With CCSD(T)//ωB97X-D3(BJ), we obtain for gaseous GeH3F (name: fluorogermane) (remark: not checked against measurements) an adiabatic ionization energy (the cation is rearranged) of 10.25 eV.
With CCSD(T)//ωB97X-D3(BJ), we obtain for gaseous GeOCl2 (name: dichlorooxogermanium) (remark: not checked against measurements) an adiabatic ionization energy of 10.53 eV, a vertical electron affinity of 0.99 eV, an adiabatic electron affinity of 2.46 eV and an anion vertical detachment energy of 3.59 eV.
With CCSD(T)//ωB97X-D3(BJ), we obtain for gaseous CoCp(CO)2 (name: dicarbonyl(cyclopentadienyl)cobalt) (remark: a large triples correction) an adiabatic ionization energy of 7.37 eV.
Calculations on gaseous PFBr2 (name: dibromofluorophosphine) with r2SCAN-D4//ωB97X-D3(BJ) (remark: not checked against measurements) yield an adiabatic ionization energy of 9.54 eV, an adiabatic electron affinity of 1.64 eV and an anion vertical detachment energy of 3.56 eV.
With PBE0-D3(BJ)//ωB97X-D3(BJ), we obtain for gaseous AsHCl2 (name: dichloroarsine) (remark: not checked against measurements) an adiabatic ionization energy of 9.92 eV, an adiabatic electron affinity of 1.75 eV and an anion vertical detachment energy of 3.75 eV.
Calculations on gaseous BMe2(NSi2H6) (name: (disilylamino)dimethylborane) with B2GP-PLYP-D3(BJ)//ωB97X-D3(BJ) (remark: not checked against measurements) yield an adiabatic ionization energy of 8.91 eV.
With ωB97M-V//ωB97X-D3(BJ), we obtain for gaseous Mo(NMe2)4 (name: tetrakis(dimethylamido)molybdenum) (remark: not checked against measurements) an adiabatic ionization energy of 5.36 eV.
With PBE0-D3(BJ)//ωB97X-D3(BJ), we obtain for gaseous SiH2F (name: fluorosilyl radical) an adiabatic ionization energy of 8.20 eV.
With PBE0-D3(BJ)//ωB97X-D3(BJ), we obtain for gaseous Fe(chd)(CO)2 (name: dicarbonyl(1,3-cyclohexadiene)iron) (remark: not checked against measurements; a ground state's spin is unsure) an adiabatic ionization energy of 6.19 eV and a vertical electron affinity of 1.24 eV.
With B2GP-PLYP-D3(BJ)//ωB97X-D3(BJ), we obtain for gaseous ZnMe(tBu) (name: (tert-butyl)(methyl)zinc) (remark: not checked against measurements) an adiabatic ionization energy of 7.72 eV.
Calculations on gaseous Hf(CH2tBu)Cl2 (name: dichloro(neopentyl)hafnium) with ωB97M-V//ωB97X-D3(BJ) (remark: not checked against measurements) yield an adiabatic ionization energy (the cation is rearranged) of 6.13 eV.
With CCSD(T)//ωB97X-D3(BJ), we obtain for gaseous C2H5 (name: ethyl radical) an adiabatic ionization energy of 8.09 eV.
Calculations on gaseous MoHF4 (name: tetrafluorohydridomolybdenum) with r2SCAN-D4//ωB97X-D3(BJ) (remark: not checked against measurements; lacks the spin-orbit correction) yield an adiabatic ionization energy (the cation is rearranged) of 9.58 eV.
With B2GP-PLYP-D3(BJ)//ωB97X-D3(BJ), we obtain for gaseous LaBr (name: lanthanum monobromide) (remark: not checked against measurements; a ground state's spin is unsure) an adiabatic ionization energy of 5.69 eV.
Calculations on gaseous N (name: nitrogen atom) with ωB97M-V//ωB97X-D3(BJ) (remark: not checked against measurements) yield an adiabatic ionization energy of 14.53 eV.
Calculations on gaseous BH(NH2)2 (name: diaminoborane) with r2SCAN-D4//ωB97X-D3(BJ) (remark: not checked against measurements) yield an adiabatic ionization energy of 9.00 eV.
With ωB97M-V//ωB97X-D3(BJ), we obtain for gaseous SnCl(CO) (name: carbonylchlorotin) (remark: not checked against measurements) an adiabatic ionization energy of 6.85 eV.
With ωB97M-V//ωB97X-D3(BJ), we obtain for gaseous Rh(Me-amd)2 (name: bis(N,N'-dimethylacetamidinato)rhodium) (remark: not checked against measurements; a ground state's spin is unsure; spin-contaminated) an adiabatic ionization energy of 6.46 eV.
With B2GP-PLYP-D3(BJ)//ωB97X-D3(BJ), we obtain for gaseous ReO2 (name: rhenium dioxide) (remark: not checked against measurements; a ground state's spin is unsure) an adiabatic ionization energy of 8.96 eV.
With r2SCAN-D4//ωB97X-D3(BJ), we obtain for gaseous GaMe2Ph (name: dimethyl(phenyl)gallium) (remark: not checked against measurements) an adiabatic ionization energy of 8.17 eV, an adiabatic electron affinity of 0.25 eV and an anion vertical detachment energy of 0.98 eV.
With CCSD(T)//ωB97X-D3(BJ), we obtain for gaseous SiHFCl (name: chlorofluorosilyl radical) an adiabatic ionization energy of 8.01 eV and an adiabatic electron affinity of 2.06 eV.
Calculations on gaseous OsS2 (name: osmium disulfide) with CCSD(T)//ωB97X-D3(BJ) (remark: not checked against measurements; spin-contaminated) yield an adiabatic ionization energy of 8.55 eV and a vertical electron affinity of 2.52 eV.
Calculations on gaseous TiF3 (name: titanium trifluoride) with ωB97M-V//ωB97X-D3(BJ) (remark: not checked against measurements) yield an adiabatic ionization energy of 9.47 eV, a vertical electron affinity of 0.94 eV, an adiabatic electron affinity of 1.07 eV and an anion vertical detachment energy of 1.26 eV.
Calculations on gaseous LaCl2 (name: lanthanum dichloride) with PBE0-D3(BJ)//ωB97X-D3(BJ) (remark: not checked against measurements) yield an adiabatic ionization energy of 5.94 eV, a vertical electron affinity of 1.10 eV, an adiabatic electron affinity of 1.12 eV and an anion vertical detachment energy of 1.22 eV.
Calculations on gaseous InCl(OiPr) (name: chloro(isopropoxo)indium) with CCSD(T)//ωB97X-D3(BJ) (remark: not checked against measurements; the ion is at best metastable) yield an adiabatic ionization energy of 7.48 eV.
Calculations on gaseous GeCl2(O2CH) (name: dichloro(formato)germanium) with ωB97M-V//ωB97X-D3(BJ) (remark: not checked against measurements) yield an adiabatic ionization energy of 7.58 eV.
Calculations on gaseous ZrCl(OEt) (name: chloro(ethoxo)zirconium) with PBE0-D3(BJ)//ωB97X-D3(BJ) (remark: not checked against measurements; a ground state's spin is unsure) yield an adiabatic ionization energy of 6.35 eV, a vertical electron affinity of 0.76 eV and an adiabatic electron affinity of 0.87 eV.
With PBE0-D3(BJ)//ωB97X-D3(BJ), we obtain for gaseous Te(NH2) (name: amidotellurium) (remark: not checked against measurements; a ground state's spin is unsure) an adiabatic ionization energy of 8.11 eV.
Calculations on gaseous RhH2Cl (name: chlorodihydridorhodium) with B2GP-PLYP-D3(BJ)//ωB97X-D3(BJ) (remark: not checked against measurements; a species has a lower, rearranged form; a ground state's spin is unsure; spin-contaminated) yield an adiabatic ionization energy (the cation is rearranged) of 9.38 eV.
Calculations on gaseous SrBr2 (name: strontium dibromide) with r2SCAN-D4//ωB97X-D3(BJ) (remark: not checked against measurements) yield an adiabatic ionization energy of 8.55 eV, a vertical electron affinity of 1.01 eV, an adiabatic electron affinity of 1.20 eV and an anion vertical detachment energy of 1.29 eV.
Calculations on gaseous CClBrI2 (name: bromochlorodiiodomethane) with PBE0-D3(BJ)//ωB97X-D3(BJ) (remark: not checked against measurements) yield an adiabatic ionization energy (the cation is rearranged) of 8.97 eV, a vertical electron affinity of 1.29 eV, an adiabatic electron affinity of 1.98 eV and an anion vertical detachment energy of 2.78 eV.
With ωB97M-V//ωB97X-D3(BJ), we obtain for gaseous SiCl2(acac) (name: (acetylacetonato)dichlorosilicon) (remark: not checked against measurements) an adiabatic ionization energy of 6.00 eV.